Relaxed structures from a DFT study of the reaction H2* → 2 H* on Si-terminated NiSi2(111) precovered with 7.8 H per nm²

They can include metastable forms and reference structures, such as a clean host or a free molecule. Learned potentials proposed many of the starting structures, and made any amorphous part.

A slab (H9Ni36Si72), relaxed in rev-vdW-DF2 with the first 54 atoms held:
117
Lattice="11.5344 0 0 -5.7672 9.9891 0 0 0 27.5" pbc="T T F"
Si 0 2.22 6
Si 3.845 2.22 6
Si 7.69 2.22 6
Si -1.922 5.55 6
Si 1.922 5.55 6
Si 5.767 5.55 6
Si -3.845 8.879 6
Si 0 8.879 6
Si 3.845 8.879 6
Ni 1.922 1.11 6.785
Ni 5.767 1.11 6.785
Ni 9.612 1.11 6.785
Ni 0 4.44 6.785
Ni 3.845 4.44 6.785
Ni 7.69 4.44 6.785
Ni -1.922 7.769 6.785
Ni 1.922 7.769 6.785
Ni 5.767 7.769 6.785
Si 0 0 7.57
Si 3.845 0 7.57
Si 7.69 0 7.57
Si -1.922 3.33 7.57
Si 1.922 3.33 7.57
Si 5.767 3.33 7.57
Si -3.845 6.659 7.57
Si 0 6.659 7.57
Si 3.845 6.659 7.57
Si 1.922 1.11 9.139
Si 5.767 1.11 9.139
Si 9.612 1.11 9.139
Si 0 4.44 9.139
Si 3.845 4.44 9.139
Si 7.69 4.44 9.139
Si -1.922 7.769 9.139
Si 1.922 7.769 9.139
Si 5.767 7.769 9.139
Ni 0 0 9.924
Ni 3.845 0 9.924
Ni 7.69 0 9.924
Ni -1.922 3.33 9.924
Ni 1.922 3.33 9.924
Ni 5.767 3.33 9.924
Ni -3.845 6.659 9.924
Ni 0 6.659 9.924
Ni 3.845 6.659 9.924
Si 0 2.22 10.709
Si 3.845 2.22 10.709
Si 7.69 2.22 10.709
Si -1.922 5.55 10.709
Si 1.922 5.55 10.709
Si 5.767 5.55 10.709
Si -3.845 8.879 10.709
Si 0 8.879 10.709
Si 3.845 8.879 10.709
Si -1.897 3.315 12.293
Si 1.948 3.315 12.293
Si 5.793 3.315 12.293
Si -3.819 6.644 12.293
Si 0.026 6.644 12.293
Si 3.871 6.644 12.293
Si -5.741 9.974 12.293
Si -1.897 9.974 12.293
Si 1.948 9.974 12.293
Ni 0.028 2.204 13.037
Ni 3.873 2.204 13.037
Ni 7.717 2.204 13.037
Ni -1.894 5.533 13.037
Ni 1.95 5.534 13.037
Ni 5.795 5.533 13.037
Ni -3.817 8.863 13.037
Ni 0.028 8.863 13.037
Ni 3.873 8.863 13.037
Si 1.952 1.093 13.789
Si 5.796 1.093 13.791
Si 9.641 1.093 13.789
Si 0.029 4.423 13.789
Si 3.874 4.422 13.789
Si 7.719 4.422 13.789
Si -1.893 7.752 13.789
Si 1.951 7.753 13.789
Si 5.796 7.752 13.789
Si 0.044 2.195 15.503
Si 3.889 2.195 15.504
Si 7.734 2.194 15.504
Si -1.878 5.524 15.504
Si 1.966 5.524 15.503
Si 5.811 5.524 15.504
Si -3.8 8.854 15.504
Si 0.044 8.854 15.504
Si 3.889 8.854 15.504
Ni 1.966 1.085 16.03
Ni 5.811 1.085 16.032
Ni 9.656 1.085 16.03
Ni 0.044 4.414 16.03
Ni 3.889 4.414 16.03
Ni 7.734 4.414 16.03
Ni -1.878 7.744 16.03
Ni 1.966 7.744 16.03
Ni 5.811 7.744 16.029
Si -1.878 3.304 16.893
Si 1.967 3.304 16.893
Si 5.812 3.305 16.895
Si -3.8 6.633 16.893
Si 0.045 6.633 16.893
Si 3.889 6.634 16.893
Si -5.723 9.963 16.893
Si -1.879 9.963 16.895
Si 1.968 9.963 16.895
H -1.891 3.311 18.397
H 1.955 3.311 18.397
H 5.799 3.314 18.399
H -3.813 6.641 18.397
H 0.032 6.642 18.397
H 3.877 6.642 18.396
H -5.736 9.97 18.396
H -1.893 9.969 18.399
H 1.954 9.971 18.399
